Simulation summary

Crystal & Space group & System & Theory & Remark & Theoretical smallest direct gap [eV] & observed \\
\hline
HfZrO6 & Pm & - & rev-vdW-DF2 & - & 3.321 & - \\
C20H16Br2 & P-1 & - & PBEsol+D3(BJ) & - & 3.360 & - \\
RhSb2 & P2_1/c, #14 & - & HSE06 & doubtful: the gap is so narrow that the bands may be crossed or inverted & 0.325 & - \\
Bi2S3 & Pccn, #56 & - & optB88-vdW & - & 1.571 & Bi2S3 (Pnma): smallest direct gap = 1.7 eV (electrodeposited film) \\
C7H8O2Te & P-1, #2 & - & HSE06+D3 & - & 2.994 & - \\
GeSeSn2Te2 & P3m1, #156 & (0001)-plane biaxial strain: -3% & HLE17 & - & 0.904 & - \\
Li2Pb2Se3 & C2/m, #12 & cell parameters taken from Li2Sn2Se3 & HSE06 & - & 1.212 & - \\
Al3GaIn3N7 & R3m, #160 & - & BEEF-vdW & - & 0.682 & - \\